DFT results

LaPd5Ag2 (No. 12), Li dopant on a Pd site (Li_Pd) (next to 4 Ag, 2 La and 6 Pd), on 1 of 20 sublattice sites | r²SCAN | lattice parameter along the a axis 5.959 angstrom | cell parameter along the b axis 5.959 angstrom | lattice parameter c 8.348 angstrom | ⟨dNN⟩ (dopant site, 12-fold coordination) 2.913 angstrom | relative variation of the volume per atom -0.040 %
Mg2CdZnSe4 (No. 8) | HSE06 | lattice parameter along the a axis 15.49 angstrom | cell parameter along the b axis 4.201 angstrom | lattice parameter c 7.277 angstrom
GaAl3Sb4 (Cc) | r²SCAN | lattice parameter along the a axis 8.729 angstrom | cell parameter along the b axis 17.44 angstrom | lattice parameter c 7.551 angstrom
Mg2LaZnP3 (No. 194), Sb dopant on a P site (Sb_P) (3-fold site), on 1 of 18 sublattice sites | HSE06 | lattice parameter along the a axis 4.158 angstrom | lattice parameter c 21.55 angstrom | ⟨dNN⟩ (dopant site, 3-fold coordination) 2.821 angstrom | relative variation of the volume per atom 1.376 %
ScHfPt4In2 (No. 187) | r²SCAN | lattice parameter along the a axis 4.471 angstrom | lattice parameter c 8.591 angstrom
V3Cr5 (No. 65) | r²SCAN | lattice parameter along the a axis 5.752 angstrom | cell parameter along the b axis 8.148 angstrom | lattice parameter c 4.068 angstrom
MgCd2Se3 (Cm), As substituting for Se (site 2 of 6), 1 in 12 | r²SCAN | lattice parameter along the a axis 22.50 angstrom | cell parameter along the b axis 4.280 angstrom | lattice parameter c 7.375 angstrom | ⟨dNN⟩ (dopant site, 4-fold coordination) 2.613 angstrom | relative variation of the volume per atom -0.094 %
Fr2YInI6 (Fm-3m) | r²SCAN | lattice parameter along the a axis 12.68 angstrom